formula  symmetry  system  theory  remark  N(E) within ~0.4 eV of EF [states/eV per atom]
Rh2Pd  I4/mmm  Ni_Rh, 1 in 18  HSE06  doubtful: the cells may be in different spin or electronic states, so their differences needn't come from the stated change  0.562